DFT results

compound & symmetry & system & functional & remark & result \\
\hline
Pu$_2$SOH$_2$ & P$\bar{4}$m2 & - & SevenNet-l3i5 (machine-learned potential) & - & volume 15.8 Å³ per atom \\
NiFe$_7$ & Pmmm & +2% biaxial strain in the (100) plane & PET-OMat-S (machine-learned potential) & - & energy relative to the unstrained cell 4.791 meV/atom; mean in-plane stress, positive in tension 3.373 GPa \\
In$_3$AlCd$_2$Se$_8$ & R$\bar{3}$m & - & r²SCAN+rVV10 & - & hole mass (harmonic mean over directions) 0.900 m_e \\
Y$_2$Sr$_2$O$_5$ & P4/mmm & - & DFT (r2SCAN) & - & formation energy -3.26 eV per atom \\
cadmium metagermanate & R$\bar{3}$c & - & SevenNet-l3i5 (machine-learned potential) & - & lowest optical phonon at the zone centre (negative if imaginary) 18.88 cm⁻¹ \\
RbFeF6 & R-3m & - & PBEsol+U+SOC & - & net magnetic moment 0.37 μB per atom \\
Cr$_2$Mo$_2$C$_3$ & C2/m & +0.75% uniaxial strain along [010] & SevenNet-l3i5 (machine-learned potential) & - & energy relative to the unstrained cell 0.322 meV/atom; uniaxial stress, positive in tension 1.225 GPa \\
CuNiCoZr & Pmmm & - & DFT (PBEsol) & - & volume 12.8 Å³ per atom \\
Nb$_9$AsO$_{25}$ & P4/n & -1.5% uniaxial strain along [110] & hybrid DFT (HSE06) & doubtful & mean electron effective mass 1.01 electron masses \\
ZnGeSb$_2$ & R3m & - & hybrid DFT (HSE06) & - & computed band gap 0.00 eV \\
C14 Os$_2$Pu & - & - & TASK & doubtful & computed band gap 0.00 eV \\
L10 NiCo & - & started as Cmmm & MS1 & - & computed band gap 0.00 eV \\